1. orthorhombic MgNa$_2$SeS [#24]: PBEsol+D3(BJ) ΔE$_{mix}$ vs. P$\bar{4}$m2 Na$_2$MgSe$_2$ and P$\bar{4}$m2 Na$_2$MgS$_2$ -1.040 meV per atom